First-principles data

Rb2Al2PbSn [P4mm], on the lattice of Rb2In2PbSn
functional: r²SCAN
remark: doubtful
reflectance at 589 nm: 44.95 %
extinction coefficient at 589 nm: 2.413

In7N3Sb2As2 [P1]
functional: GGA-PBEsol
reflectance at 589 nm: 38.21 %
refractive index at 589 nm: 3.527
extinction coefficient at 589 nm: 1.529
refractive index at 193 nm: 1.352
extinction coefficient at 193 nm: 2.132

Sn6S2PoTe3 [C2/m]
functional: r²SCAN
reflectance at 589 nm: 67.56 %
refractive index at 589 nm: 4.185
extinction coefficient at 589 nm: 4.972
refractive index at 193 nm: 1.234
extinction coefficient at 193 nm: 1.507

MgPdAu6 [I4/mmm], -0.8% biaxial strain in the (001) plane
functional: GGA-PBEsol
reflectance at 589 nm: 61.11 %
refractive index at 589 nm: 1.848
extinction coefficient at 589 nm: 3.301
refractive index at 193 nm: 1.486
extinction coefficient at 193 nm: 1.532

H4PdO2I2 [Pmna], at 2.5 GPa
functional: TASK
reflectance at 589 nm: 20.11 %
refractive index at 589 nm: 2.552
extinction coefficient at 589 nm: 0.401
refractive index at 193 nm: 2.082
extinction coefficient at 193 nm: 0.129

O [P42/mnm], at 8 GPa
functional: rev-vdW-DF2
reflectance at 589 nm: 3.752 %
refractive index at 589 nm: 1.480
extinction coefficient at 589 nm: 0.016
refractive index at 193 nm: 1.846
extinction coefficient at 193 nm: 1.051
lab value: O2 (solid) at ambient pressure: refractive index 1.25 (4 K)

Lu2Hf2O7 [C2/m]
functional: HSE06+BSE
reflectance at 589 nm: 9.553 %
refractive index at 589 nm: 1.895

ordered EuAu5Al0.5Ga0.5 [P-4m2], on the lattice of Ca2Au10AlGa
functional: r²SCAN
reflectance at 589 nm: 57.98 %
refractive index at 589 nm: 2.517
extinction coefficient at 589 nm: 3.405
refractive index at 193 nm: 1.405
extinction coefficient at 193 nm: 1.564

NbCuS3 [R-3]
functional: GGA-PBEsol
reflectance at 589 nm: 47.95 %
extinction coefficient at 589 nm: 2.652
refractive index at 193 nm: 1.867
extinction coefficient at 193 nm: 1.696

ordered Cs2SrCl2I0.5Br1.5 [Amm2]
functional: r²SCAN
remark: doubtful
reflectance at 589 nm: 6.548 %
refractive index at 589 nm: 1.688
extinction coefficient at 589 nm: 0.000
extinction coefficient at 193 nm: 0.595

HfMo2CrN4 [P3m1]
functional: GGA-PBEsol
reflectance at 589 nm: 63.19 %
refractive index at 589 nm: 2.675
extinction coefficient at 589 nm: 3.945
refractive index at 193 nm: 2.302
extinction coefficient at 193 nm: 1.825

3R-NbS2, at 4 GPa
functional: MN15-L
reflectance at 589 nm: 24.95 %
refractive index at 589 nm: 2.945
extinction coefficient at 589 nm: 0.364
refractive index at 193 nm: 2.138
extinction coefficient at 193 nm: 2.347